First-principles data

With ωB97M-V//r²SCAN+rVV10 with a CCSD(T) cluster correction, we obtain for the reaction N-H* + SiH2Cl2 → N-SiH2Cl* + HCl (first ligand exchange) on Si(100)-(2×1) with one NH2 and one H per dimer, all NH2 on the same side of the dimer row (1.18 nm² surface cell) (remark: not checked against measurements) a pre-reaction adsorption energy, negative when bound of -0.34 eV, a reaction energy from separated reactants to separated products of 0.01 eV, a reaction energy from separated reactants to adsorbed products, before desorption of -0.20 eV and an energy needed to release the adsorbed product into the gas phase of 0.21 eV.

Calculations on the etch step (*O)SiF3 + MeOH(g) → *OH + SiF3(OCH3)(g) (MeOH breaking the last Si-O back bond; once the site has reacted with 1 HF) on low-quartz SiO2 (0001) surface covered with geminal silanols at 9.7 OH groups per nm² (1.44 nm² surface cell) with HSE06-D3(BJ)//r²SCAN+rVV10 with a CCSD(T) cluster correction (remark: not checked against measurements) yield an initial-state adsorption energy Ead (negative for binding) of -0.56 eV, a reaction energy from separated reactants to separated products of 0.31 eV and a reaction energy from separated reactants to adsorbed products of -0.02 eV.